Computed values

## Ba3V4O13 [C2/c]
r²SCANh results
E_form: -3.0 eV/atom

## SrNd3Ni2O8 [#38]
r²SCAN+U results
remark: 4f moments left out; the magnetic order is undecided
maximum local moment m_max: 1.51 μ_B
spontaneous magnetization: 0.00 T
min(E_non-FM) − EFM: 0.0 meV per magnetic atom

## Pb2Ga2S5 [#61]
a photodiode's simulation (drift-diffusion, with HSE06's gap and AMSET on r²SCAN's bands) results
photodiode cut-off frequency: 1.42 GHz
product of 3 dB bandwidth and QE: 1.42 GHz
photodiode saturation current density: 255.1 A/cm²
QE at 355 nm: 100 %

## α-Fe6Ga5
r2SCAN meta-GGA results
avg. imaginary dielectric constant from band-to-band transitions (800–2500 nm): 36.6
volume-normalized absorption cross-section of a small spherical particle in water, averaged over λ = 700–1350 nm: 5.1 μm² per μm³
volume-normalized absorption cross-section of a small spherical particle in water, averaged over λ = 400–700 nm: 15.6 μm² per μm³